DFT results

Task: estimate the DLPNO-CCSD(T)/CBS//B3LYP-D4 plus ωB97M-V/SMD solvation result for aqueous Si-N bond scission in Si(NH2)(OH)2-NH2 (a cluster representing silicon nitride) by HF in the presence of H3O⁺ (3 additional explicit water molecules, 1 M preassociated etchant, associative pathway) (remark: this method missed its lab check; the change with temperature is unreliable; ωB97M-V's Si-N barriers are far below those from measured etch rates).
Answer: per-bond log10 TST rate (rate in s⁻¹) for 1 M preassociated etchant at T = 80 °C 5.7

Q: What does HSE06 (relaxed in HSE06) give for interstitial F in non-crystalline Ga2O3 (site where it relaxes to a fluoride ion in charge state -1, F coordinated to two Ga atoms at 2.03 and 2.08 Å, EF at the CBM, relative to ½F2) (remark: a learned potential made the glass; not checked against measurements; one site in one model)?
A: The energy required to form the defect in charge state -1 is -3.49 eV.

Task: estimate the a collision-limit estimate on ωB97M-V//PBE0-D3(BJ) result for the gas-phase reaction Si(NHMe)(OMe)3 → Si(OMe)3 + NHMe (remark: not checked against measurements).
Answer: upper bound on log10(k∞/s⁻¹) at 200 °C -31.4, upper bound on log10(k∞/s⁻¹) at 300 °C -22.6 and upper bound on log10(k∞/s⁻¹) at 400 °C -16.4

Q: What does rev-vdW-DF2 give for AlH2(N(CH3)2) adsorbed on Al/Co-terminated CoAl(110)?
A: The ZPE change on adsorption is 0 eV, the total net Bader charge summed over the adsorbate atoms is 0.43 e, the work function shift on adsorption at 1 adsorbate per 0.91 nm² is -0.65 eV and the wavenumber of the stiffest harmonic adsorbate mode is 2994 1/cm.

Q: What does HSE06 on r²SCAN geometries give for an O atom (bonded to 3 Ga; 2.65 Å from the defect) at interstitial H (charge -1; as H on metal; nearest metals Ga at 1.5 Å, Ga at 2.8 Å, Ga at 3.1 Å, Ga at 3.3 Å and In at 3.4 Å) in indium gallium oxide (amorphous, 1 In per 5 Ga) (remark: such values missed their lab check; a learned potential made the glass; usually not the lowest form at this charge)?
A: The ¹⁷O quadrupolar coupling constant C_Q is 5.75 MHz.

Task: estimate the r2SCAN result for Os incorporated on the Si sublattice (Os(Si)) in 4H-SiC [#186] (hexagonal Si site, spin moment 0 μB in charge state 0 and 1 μB in charge state -1) (remark: such energies were too low in their lab check).
Answer: optical ionization energy (vertical) for electron detrapping from charge -1 0.42 eV and Eem for hole capture at q = -1 (vertical, if radiative) 2.18 eV

Q: What does optB88-vdW//rev-vdW-DF2 give for Mo–CH2CHCCH2 bond cleavage in adsorbed Mo(CH2CHCCH2), giving Mo* + CH2CHCCH2*, on Mo(110) (remark: this method puts whole depositions too far uphill; a bond is so stretched that an adsorbate may be little more than its pieces)?
A: The ΔEr (each adsorbed species calculated separately) is -0.37 eV.

Task: estimate the PBE0-D3(BJ)//ωB97X-D3(BJ) result for the gas-phase ion-pair formation e⁻ + SiMe3(OMe) → SiMe3⁺ + OCH3⁻ + e⁻ (remark: not checked against measurements).
Answer: thermochemical reaction threshold ΔE(0 K) 9.60 eV